{"compound": "tetragonal CdAlGaS₄", "space_group": "I-4", "system": "(110)-plane biaxial strain: -3%, cell clamped out of plane", "method": "mBJ", "CBM effective mass [m₀]": 0.33}
{"compound": "AlTaO4", "space_group": "C2/c", "method": "PBEsol", "CBM effective mass [m₀]": 2.70}
{"compound": "rhombohedral KNbO₃", "system": "uniaxially strained by -0.5% along [11-20]", "method": "RPBE", "CBM effective mass [m₀]": 0.76}
{"compound": "tetragonal ordered Hf₀.₅Zr₀.₅Ge₀.₅Si₀.₅O₄", "space_group": "I-4", "system": "uniaxially strained by +1.5% along [100]", "method": "PBE", "remark": "doubtful", "CBM effective mass [m₀]": 1.56}
{"compound": "Cs2AgBiF6", "space_group": "Fm-3m", "method": "PBE", "CBM effective mass [m₀]": 0.74}
{"compound": "PbCdSe2", "space_group": "R3m", "method": "revPBE", "CBM effective mass [m₀]": 0.25}
{"compound": "orthorhombic MgPb₂S₂Se", "space_group": "Imm2", "system": "under biaxial strain of +1.5% in the (100) plane", "method": "GLLB-SC", "CBM effective mass [m₀]": 0.28}
{"compound": "rhombohedral Ga₂ScAlO₆", "space_group": "R3", "method": "PBEsol", "CBM effective mass [m₀]": 0.36}
{"compound": "orthorhombic SiO₂", "space_group": "Pccn", "system": "under biaxial strain of +2% in the (100) plane", "method": "PBEsol", "CBM effective mass [m₀]": 0.51, "experiment": "SiO2 (amorphous): electron mass = 0.5 m_e (film, tunnelling effective mass, thermally grown thin oxide, Fowler-Nordheim tunnelling)"}
{"compound": "rhombohedral MgSnO₃", "space_group": "R32", "method": "PBEsol", "CBM effective mass [m₀]": 0.26}
{"compound": "monoclinic Ga₃P₂N", "space_group": "Cc", "method": "PBEsol", "CBM effective mass [m₀]": 0.12}
{"compound": "cubic ordered RbTa₀.₅Nb₀.₅O₃", "space_group": "Fm-3m", "method": "PBE", "CBM effective mass [m₀]": 0.40}